Calculations on titanium disilicide [No. 63] (C49 (a < c < b), (010)/[100] shear system, other stresses relaxed) with r2SCAN yield a shear-induced dilatation at 1.4% shear strain of 0.0 %, a shear-induced dilatation at 3.5% shear strain of 0.2 %, a shear-induced dilatation at 7% shear strain of 0.6 %, a shear-induced dilatation at 10.5% shear strain of 1.4 %, a shear-induced dilatation at 14% shear strain of 2.5 % and a shear-induced dilatation at 17.5% shear strain of 3.7 %. Calculations on a Ga atom (bonded to 4 O; to 5 O without the defect; 2.60 Å from the defect) at an O vacancy with one H 3.1 Å away (charge -1; as H on metal; the missing O was bonded to 1 In, 2 Ga and 1 Zn; the metals nearest to the vacant site are Zn at 1.6 Å, In at 2.0 Å, Ga at 2.3 Å, In at 3.2 Å and Ga at 3.4 Å) in underdense amorphous InGaZnO₄ of density 5.24 g/cm³ with r2SCAN (remark: not checked against measurements; a learned potential made the glass; it may ionize in a larger cell; metals trap two of the electrons, and in HSE06 such forms are almost never as stable as charge +1; without the cell's charged background, about 0.2 eV higher per unit of positive charge; with the core hole its sign may differ) yield an initial-state Ga 1s core-level binding energy shift relative to the Ga average in the defect-free film of -0.06 eV and a Ga 1s binding energy shift without final-state effects, relative to the same atom in the absence of the defect of 0.03 eV. Calculations on Al(C₂H₅)₃(ads) on Al₃Ta(110) (Al-term., 5.0 C₂H₅/nm² preadsorbed) (supercell area of 1.4 nm²) with rev-vdW-DF2 (remark: this method missed its lab check on clean surfaces; it may split as it lands; an adsorbed state may be short-lived; it binds differently on the clean surface) yield a change in E_ads with respect to the pristine surface (positive = less strongly bound) of 0.85 eV. With r2SCAN, we obtain for diffusion of the F interstitial or interstitialcy along the (11-22) twin boundary in WC-type TaN (remark: not checked against measurements) a migration barrier along [11̄00] of 3.57 eV, a migration barrier along [112̄3̄] of 0.36 eV, a minimum migration barrier over directions, relative to the bulk value of -3.49 eV and a migration barrier in the easiest direction minus the bulk's, plus the segregation energy of -8.13 eV. Calculations on the aqueous cleavage of the Ge-Ge bond of GeH3-GeH3 (a cluster model of germanium) by F⁻ with NH4⁺ (microsolvated by 3 additional H2O, c(preassociated etchant) = 1 mol/L, direct path without an adduct) with ωB97M-V/SMD//B3LYP-D4 (remark: this method missed its lab check; the change with temperature is unreliable; ωB97M-V's barriers for Ge and SiGe are far above those from measured etch rates) yield a Δ‡G at 80 °C (greatest increase from the reactants or any preceding local minimum) of 158.8 kJ/mol and a decadic logarithm of the Eyring–Polanyi rate per bond in s⁻¹ at 80 °C with the pre-formed etchant complex at 1 mol dm⁻³ of -10.6. Calculations on O_i near the SiO₂/4H-SiC(112̄0) interface (3.5 Å into the amorphous SiO2 from interface 1, bonded to 1 O + 1 Si at charge +1, bonded to 2 Si at charge -2, Fermi level at the VBM of 4H-SiC, against O2 molecules) with HISS (remark: one site in one model; not converged with the cell's size; not checked against measurements) yield an E_form(q = +1) of 2.32 eV and an E_form(q = 0) of 1.61 eV. With r2SCAN, we obtain for oxygen vacancy near the a-La₂O₃/a-HfO₂ interface (5.7 Å into the amorphous La2O3 from interface 1, total charge +1, reaction: H in the O vacancy → the vacancy + H on a nearby anion) (remark: one path at one site in one model; may include a change elsewhere in the stack; a lower spin state wasn't relaxed; only H's modes are counted; not checked against measurements) a ZPE correction to the forward barrier (H) of -0.047 eV, a ZPE correction to the forward barrier (D) of -0.033 eV, a ΔZPE of the reverse barrier with hydrogen of -0.158 eV, a ΔE_ZPE,rev (D) of -0.111 eV, a zero-point energy contribution to ΔE of reaction, with hydrogen of 0.111 eV and a difference in zero-point energy between products and reactants, with deuterium of 0.078 eV. Calculations on atomic H adsorbed on Al-terminated RuAl(100) precovered with 16.1 H per nm² (1.61 nm² cell) with rev-vdW-DF2 (remark: the layer rearranges into a higher form than its reference, and a lower one may exist) yield a Bader net charge Q_ads of -0.44 e, a ΔWF on adsorption of 0.23 eV and a highest harmonic wavenumber of the adsorbate of 1761 cm-1. With r2SCAN on HSE06 geometries, we obtain for a nearest-neighbor Al_Hf–Si_Hf pair in ordered Hf₀.₅Zr₀.₅O₂ [No. 7] (polar orthorhombic phase, Hf and Zr in alternate (001) planes, charge 0, spin 1/2, about C1 symmetry, nucleus: Si with 4 O at 1.67 to 1.70 Å, part of the defect, 2.86 Å from the atom with the most spin) (remark: a lower, rearranged state exists; the isotropic part lacks core polarization) an isotropic hyperfine interaction with the ²⁹Si nucleus of 1.52 MHz and an anisotropic HF interaction constant b for ²⁹Si (defined by A∥ = a + 2b) of -0.40 MHz. Calculations on a C atom (bonded to 3 C and P) of gaseous (tert-butyl)phosphine (PH2(tBu)) (isolated gas-phase molecule) with all-electron r2SCAN ΔSCF on r2SCAN+rVV10 geometries yield a XPS chemical shift of C 1s vs. C bonded to 4 H in CH₄(g) of -0.10 eV. With DD-r2SCAN, we obtain for a nearest-neighbor C_O–La_Hf pair in baddeleyite-type hafnium oxide (O site, CN = 3 (Hf), d_avg = 2.08 Å, M = 0 μB (q = +3), 1 μB (q = +2)) (remark: it has rearranged away from the named sites; such values missed their lab check) a spectral width of the emission at T = 0 K (e⁻ capture, initial q = +3) of 0.55 eV. Calculations on an As_O center in monoclinic zirconia [No. 14] (O_3c site, defect charge +5, As relaxed to an interstitial-like position next to the vacated site, n_def = 1×10²⁰ cm⁻³, without scattering by free carriers, axis convention a < b < c) with HSE06 (partly with r2SCAN force constants) + T-matrix and Boltzmann transport (remark: the same calculation in r2SCAN missed its lab check on dopants that give free carriers; the defect's scattering is probably a little low; the host's anharmonic force constants fit less well than usual) yield an a-axis phonon thermal conductivity at room temperature of 7.39 W/m-K, a phonon thermal conductivity in the b direction at room temperature of 7.63 W/m-K and a lattice thermal conductivity perpendicular to the ab plane at room temperature of 6.54 W/m-K. With r2SCAN-D4/SMD//B3LYP-D4, we obtain for the aqueous cleavage of the B-O bond of BF2-OSi(OH)3 (a cluster model of borosilicate glass) by HF with HCl (3 further explicit waters, etchant at 1 mol/L, its parts already together, associative path) (remark: this method missed its lab check; the change with temperature is unreliable; rough, as its top isn't a saddle) a decadic logarithm of the Eyring–Polanyi rate per bond in s⁻¹ at 80 °C with the pre-formed etchant complex at 1 mol dm⁻³ of 2.8. Calculations on a Zn atom (bonded to 4 O; 1.98 Å from the defect) at an O vacancy (charge 0; the missing O was bonded to 2 In and 2 Zn; nearest metals In at 1.5 Å, Zn at 2.0 Å, In at 2.5 Å, Zn at 2.5 Å and Zn at 3.3 Å) in amorphous ternary oxide containing indium and zinc in a mole ratio of 1 to 5 with LAK on r2SCAN geometries (remark: such values missed their lab check; a learned potential made the glass; includes a lasting rearrangement of the glass) yield a ⁶⁷Zn quadrupole coupling constant (C_Q) of 16.9 MHz. With optB88-vdW//rev-vdW-DF2, we obtain for HI(ads) on C₆H₆-precovered Mo(110) with a C₆H₆ areal density of 1.7 × 10^14 cm⁻² (supercell area of 1.75 nm²) (remark: the same calculation in rev-vdW-DF2 missed its lab check on clean surfaces; an adsorbed state may be short-lived; the clean surface's cell may differ in width) a change in E_ads with respect to the pristine surface (positive = less strongly bound) of -0.01 eV. Calculations on the pre-reactive complex for the protonolysis reaction Ta(CH₃)₃Cl₂ + CH₃SH → Ta(CH₃S)(CH₃)₃Cl + HCl in the gas phase (total electron spin 0) with PBE0-D3(BJ)//ωB97X-D3(BJ) (remark: not checked against measurements) yield a ΔH(298 K) relative to separated reactants of -24.1 kJ/mol.